DFT results

Measurements on Mg3P2 (Ia-3) find a band gap of 1.6 eV (approximate value). trigonal Mg3P2 (P-3m1) was studied in r²SCAN+D3(BJ), where its theoretical smallest direct gap equals 2.572 eV.
Within PBE, tetragonal ordered In0.25Ga0.25Al0.5Sb (P-4m2) (uniaxial strain ∥ [110]: +2%, transverse dimensions constant) is found to have an energy relative to the unstrained cell of 2.652 meV/atom and a uniaxial stress, positive in tension of 1.364 GPa.
tetragonal Sr2AlNbO6 (P4/mmm) (ε_biax = -1.6% in the (001) plane) was studied in optB88-vdW, where its energy relative to the unstrained cell equals 7.689 meV/atom and its mean in-plane stress, positive in tension equals -6.476 GPa.
Within PBEsol, scheelite SrWO4 (I41/a) (+2.4% uniaxial strain along [001]) is found to have a mean transverse strain of -0.546 %.
cubic ordered Ge0.5Sn2.5N4 (F-43m) (uniaxial strain ε = -1.5% along [001]) was studied in SCAN (remark: doubtful), where its hole mass (harmonic mean over directions) equals 0.761 m_e.
Within PBEsol, cubic PbSrTi2O6 (Fm-3m) (uniaxial strain ε = +1% along [001]) is found to have an energy relative to the unstrained cell of 0.901 meV/atom and a uniaxial stress, positive in tension of 2.599 GPa.
Within GFN1-xTB (tight binding), orthorhombic CSi7 (Amm2) (uniaxial strain ∥ [010]: +1%, transverse dimensions constant) is found to have a density of states within about 0.2 eV of the Fermi level of 0.129 states/eV per atom, an energy relative to the unstrained cell of 1.078 meV/atom and a uniaxial stress, positive in tension of 1.807 GPa.
Within MACE-MPA-0 (machine-learned potential), monoclinic ordered Ta0.6Nb0.4C (Cm) is found to have an energy of formation of -0.24 eV/atom.
Au2O in the cuprite structure was studied in r2SCAN, where its Poisson's ratio (Hill average) equals 0.478, its longitudinal speed of sound in a polycrystal equals 3.067 km/s, its transverse speed of sound in a polycrystal equals 0.622 km/s and its elastic Debye temperature equals 81.30 K.
Within rev-vdW-DF2, TaMoS2Te2 (P-6m2) (+1.6% uniaxial strain along [0001]) is found to have a theoretical band gap of 0.00 eV.
tetragonal Hf2TiMoN4 (P4mm) was studied in r2SCAN, where its volume equals 10.8 Å³/atom.
Within PET-OMAD-S (machine-learned potential), Cd3Zn3SSe5 (P3m1) is found to have a volume of 24.6 Å³/atom.
B2 HfPd was studied in PBEsol, where its density of states within about 0.2 eV of the Fermi level equals 0.883 states/eV per atom and its mean Fermi velocity equals 5.732 10⁵ m/s.
tetragonal ordered InP0.5Sb0.5 (P4/mmm) was studied in LDA, where its energy of formation equals 0.07 eV/atom.
Within GFN1-xTB (tight binding), hexagonal ordered Si0.5Ge0.5 (P63mc) (remark: doubtful: the gap is so narrow that the bands may be crossed or inverted) is found to have a theoretical smallest direct gap of 0.204 eV.
Within MACE-MPA-0 (machine-learned potential), rhombohedral Sn2Pb7Si (R3m) is found to have a volume of 38.4 Å³/atom.
rhombohedral BaNiSe2 (R-3m) (ε_biax = +2% in the (0001) plane) was studied in PBEsol, where its lattice constant a equals 4.170 Å, its lattice constant c equals 19.08 Å, its density equals 6.139 g/cm³, its mean distance to the nearest neighbour equals 2.783 Å, its shortest distance from Ni to its first shell of neighbours equals 2.654 Å and its longest distance from Ni to its first shell of neighbours equals 2.654 Å.
In the lab, HfO2 (phase not stated) shows a band gap of 6.0 eV (gate oxide). Within PBE, hexagonal HfO2 (P6422) (at 4 GPa) is found to have a theoretical band gap of 4.48 eV.
trigonal TiS2 (P-3m1) was studied in optB88-vdW, where its density of states within about 0.2 eV of the Fermi level equals 0.141 states/eV per atom.
Within r2SCAN, hexagonal Pb6Se5Te (P-6m2) is found to have a mean electron mass of 0.25 m_e.
An atomically thin sheet of ordered YCI0.5Br0.5 was studied in r2SCAN, where its density of states within about 0.2 eV of the Fermi level equals 0.303 states/eV per atom.
Experiment gives unstrained Hg3SO6 (trigonal, P3121) a = 7.03 Å and a density of 8.52 g/cm³ (calculated from X-ray cell). Within r²SCAN+D3(BJ), schuetteite (Hg3SO6) (P3121) (ε_biax = -1.2% in the (0001) plane) is found to have a lattice constant a of 7.012 Å, a lattice constant c of 10.15 Å, a density of 8.413 g/cm³, a mean distance to the nearest neighbour of 1.783 Å, a shortest distance from O to its first shell of neighbours of 1.472 Å and a longest distance from O to its first shell of neighbours of 2.123 Å.
hexagonal Pt6GeSi2 (P-6) was studied in rSCAN, where its density of states within about 0.2 eV of the Fermi level equals 0.190 states/eV per atom.
BaB2ZrO6 (R-3) (+2% biaxial strain in the (0001) plane) was studied in r2SCAN, where its theoretical band gap equals 4.58 eV.
Within r2SCAN, tetragonal PbCr2SiO6 (P4mm) (remark: doubtful: it includes the strain energy of another functional's geometry) is found to have an energy of formation of -1.62 eV/atom.
An atomically thin sheet of ZrSSe was studied in PBEsol, where its energy of formation equals -1.45 eV/atom.
Within EAM (force field), monoclinic Fe3PdNi2 (C2/m) (remark: without LO-TO splitting) is found to have a top optical phonon of 274 cm-1.
Within PBEsol+D3(BJ), monoclinic ordered AlP0.25As0.25Sb0.5 (Pm) (remark: doubtful: it includes the strain energy of another functional's geometry) is found to have an energy of formation of -0.19 eV/atom.
Within GW (G0W0@PBEsol), trigonal ordered Hg0.25Cd0.75S0.5Se0.5 (P3m1) is found to have a theoretical band gap of 0.75 eV.
Within PBEsol, orthorhombic BaSO4 (Cmcm) is found to have an elastic Debye temperature of 275.1 K.
Within PBEsol, orthorhombic ordered Cd0.5Zn0.5S0.5Se0.5 (Pmm2) (uniaxial strain ε = +2.4% along [010]) is found to have a hole mass (harmonic mean over directions) of 0.232 m_e, an energy relative to the unstrained cell of 2.440 meV/atom and a uniaxial stress, positive in tension of 1.476 GPa.
HfWTi2O8 (Cmmm) was studied in rSCAN (remark: doubtful: the run may have ended in a false, metastable or unconverged electronic or spin state), where its density of states within about 0.4 eV of the Fermi level equals 0.468 states/eV per atom, its spin polarisation near the Fermi level equals 27.26 % and its largest spin moment on one atom equals 0.287 μB.